Computed values

HgCdSeTe in Amm2, on the lattice of HgZnSeTe | DFT-PBEsol | ⟨d_NN⟩ 2.772 Å | mean first-shell distance ⟨R⟩ for the Cd site 2.729 Å
MgGeAs2 in I-42d, on the lattice of MgSiAs2 | DFT-PBEsol | ⟨d_NN⟩ 2.443 Å | average Ge-site bond length (4 nearest neighbors) 2.401 Å
MgZn3O4 in Pmm2, +1.5% biaxial strain in the (001) plane, other dimensions held | DFT-PBE | ⟨d_NN⟩ 2.014 Å | shortest O–X distance (X in the first shell) 2.001 Å | longest O–neighbour distance in the first coordination sphere 2.031 Å
PbSnNF, sheet, -1.2% biaxial strain in its plane | DFT-PBEsol | ⟨d_NN⟩ 2.269 Å | distance between the outermost atomic planes 2.545 Å | shortest Pb–X distance (X in the first shell) 2.373 Å | longest Pb–neighbour distance in the first coordination sphere 2.420 Å
Ti2TaC2Si in No. 156, [1-100], [11-20] shear strain component = +1.5% | DFT (r2SCAN) | ⟨d_NN⟩ 2.223 Å | shortest Si–X distance (X in the first shell) 2.645 Å | longest Si–neighbour distance in the first coordination sphere 2.690 Å
yttrium scandium aluminum nitride YScAlN3 in No. 8, +3% strain along [010], no Poisson relaxation | DFT (r2SCAN) | ⟨d_NN⟩ 2.208 Å | shortest Al–X distance (X in the first shell) 2.086 Å | longest Al–neighbour distance in the first coordination sphere 2.232 Å
tungsten molybdenum oxide W3MoO12 in No. 47, +1% strain along [100], no Poisson relaxation | DFT-PBE | ⟨d_NN⟩ 1.916 Å | shortest O–X distance (X in the first shell) 1.907 Å | longest O–neighbour distance in the first coordination sphere 1.931 Å
WTiP2Cl2 in P-6m2, on the lattice of WCrP2Cl2 | rev-vdW-DF2 | ⟨d_NN⟩ 2.518 Å | average Ti-site bond length (6 nearest neighbors) 2.519 Å
MoS2, sheet, +1% biaxial strain in its plane | DFT-PBE | ⟨d_NN⟩ 2.423 Å | distance between the outermost atomic planes 3.448 Å | shortest Mo–X distance (X in the first shell) 2.394 Å | longest Mo–neighbour distance in the first coordination sphere 2.792 Å
BaZnAsF in P4/nmm, on the lattice of BaCdAsF | DFT (r2SCAN) | ⟨d_NN⟩ 2.665 Å | average Zn-site bond length (8 nearest neighbors) 2.886 Å
CaCu5-type YCu5 in P6/mmm, -1.5% biaxial strain in the (0001) plane, other dimensions held | DFT (r2SCAN) | ⟨d_NN⟩ 2.530 Å | shortest Y–X distance (X in the first shell) 2.848 Å | longest Y–neighbour distance in the first coordination sphere 3.185 Å
BiSbSe3, isolated sheet | DFT-PBE | ⟨d_NN⟩ 2.883 Å | distance between the outermost atomic planes 6.976 Å | unit-cell parameter a 4.121 Å | mean first-shell distance ⟨R⟩ for the Se site 2.954 Å
Rb2PdI6 in Fm-3m, +3% uniaxial strain along [111], other dimensions held | DFT-PBEsol | ⟨d_NN⟩ 2.955 Å | shortest Rb–X distance (X in the first shell) 3.906 Å | longest Rb–neighbour distance in the first coordination sphere 3.996 Å
HfZrS2Se2, sheet, +2% biaxial strain in its plane | DFT-PBE | ⟨d_NN⟩ 2.613 Å | distance between the outermost atomic planes 2.962 Å | shortest Se–X distance (X in the first shell) 2.702 Å | longest Se–neighbour distance in the first coordination sphere 2.730 Å
potassium rhenium bromide K2ReBr6 in No. 225, lattice fixed to that of K2ReCl6 | DFT-PBE | ⟨d_NN⟩ 2.738 Å | mean first-shell distance ⟨R⟩ for the Br site 2.504 Å
Al2In2BAs5 in No. 8, biaxially strained by -3% in the (001) plane, cell otherwise fixed | DFT-PBEsol | ⟨d_NN⟩ 2.302 Å | shortest As–X distance (X in the first shell) 2.050 Å | longest As–neighbour distance in the first coordination sphere 2.589 Å